Calculated properties

* monoclinic YFeAl4 (P21/m), elements: metals: r2SCAN (remark: another defect is cheaper) lowest antisite pair formation energy 1.00 eV
* orthorhombic NbCo6Al5 (Cmmm): r2SCAN lowest antisite pair formation energy 0.14 eV
* tetragonal Hg2SnSe4 (I-4): r²SCAN+rVV10 lowest antisite pair formation energy 0.92 eV
* tetragonal Fe14InSi (P4/mmm): r2SCAN lowest antisite pair formation energy -0.68 eV
* tetragonal Tb2SnTe (I41/amd): HSE06 lowest antisite pair formation energy 0.31 eV
* BiSbTe3 (R3m): r²SCAN+rVV10 lowest antisite pair formation energy -0.03 eV
* orthorhombic LaRhS3 (Pnma): r²SCAN+rVV10 lowest antisite pair formation energy 3.87 eV
* monoclinic MnVTe3 (P21/m): r²SCAN+rVV10 lowest antisite pair formation energy 0.11 eV
* monoclinic MnFe3Ni6 (P21/m): r2SCAN lowest antisite pair formation energy 0.05 eV
* Ho5Os2Te2 (Cmce): r2SCAN lowest antisite pair formation energy 2.17 eV
* tetragonal Fe4CoSi (P4/mmm): r2SCAN lowest antisite pair formation energy -0.05 eV
* orthorhombic MgHgSe2 (Pmn21): HSE06 lowest antisite pair formation energy 0.00 eV
* tetragonal MgHg4Te5 (I-4m2): r²SCAN+rVV10 lowest antisite pair formation energy 0.03 eV
* half-Heusler LiMgSb: r2SCAN lowest antisite pair formation energy 0.32 eV
* monoclinic PdAg2 (C2/m): r2SCAN lowest antisite pair formation energy -0.01 eV
* tetragonal AgGaGeSe4 (I-4): r²SCAN+rVV10 lowest antisite pair formation energy 0.35 eV
* tetragonal YRuSi (P4/nmm): r2SCAN (remark: another defect is cheaper) lowest antisite pair formation energy 3.66 eV
* orthorhombic Sc2Ni3 (Cmce): r2SCAN (remark: another defect is cheaper) lowest antisite pair formation energy 1.91 eV
* rhombohedral In6TeO12 (R-3): r2SCAN lowest antisite pair formation energy 2.82 eV
* rhombohedral La2MgNi9 (R3m): r2SCAN lowest antisite pair formation energy 0.14 eV
* tetragonal CuAl3P2Se2 (P-4m2): r2SCAN lowest antisite pair formation energy 0.77 eV
* Sr2Sn (Pnma), elements: metals: r²SCAN+rVV10 (remark: another defect is cheaper) lowest antisite pair formation energy 4.22 eV
* rhombohedral Tm2InTe (R-3m), elements: metals: r2SCAN lowest antisite pair formation energy 0.67 eV
* orthorhombic Cu2SnTe3 (Imm2): r²SCAN+rVV10 lowest antisite pair formation energy 0.96 eV
* hexagonal Na2MgSn (P63/mmc): r2SCAN lowest antisite pair formation energy 0.76 eV
* CaCo2B2 (I4/mmm), elements: metals: r2SCAN lowest antisite pair formation energy 3.96 eV
* monoclinic PtTe5 (P2/m): r2SCAN lowest antisite pair formation energy 0.98 eV
* orthorhombic ThIr (Cmcm): r2SCAN (remark: another defect is cheaper) lowest antisite pair formation energy 6.45 eV
* orthorhombic Hf8RuTe6 (Pmmn): r2SCAN lowest antisite pair formation energy 2.15 eV
* tetragonal MgAgSb (I-4c2): r²SCAN+rVV10 lowest antisite pair formation energy 0.46 eV
* tetragonal RhGa3 (P42/mnm): r2SCAN lowest antisite pair formation energy 0.97 eV
* orthorhombic ZrNiGe2 (Pbam), elements: metals: r2SCAN lowest antisite pair formation energy 1.88 eV